{"formula": "pristine Cu(111)", "case": "reaction [C5H4N]* + Hf(OtBu)4 → OtBu* + [C5H4N]Hf(OtBu)3* (Hf(OtBu)4 = tetrakis(tert-butoxo)hafnium) at a full inhibitor layer of pyridine (bound by pyridine → C5H4N* + ½ H2; 4.7 per nm²), less one molecule per cell,, cell footprint 1.48 nm², gas pressure set to 10 Pa", "xc": "transition-state theory on r²SCAN+rVV10", "remark": "not checked against measurements; a surface atom is drawn up, over an unknown barrier; from a constrained structure, not a true saddle; with estimated vibrations", "log10 A (s⁻¹), reaction from the adsorbed state, 250 °C": 12.7, "log10 of the forward rate constant from the adsorbed state (s⁻¹) at 250 °C": -18.3}
{"formula": "reaction [MoO(OH)3(H2O)] + NH3 ⇌ [MoO(NH3)(OH)3(H2O)] in aqueous solution", "xc": "ωB97M-V/C-PCM//B3LYP-D4 with no outer waters", "remark": "not checked against measurements, and ωB97M-V/SMD's mean absolute error on binding constants is 8.1 log units", "log K at 25 °C": 4.4}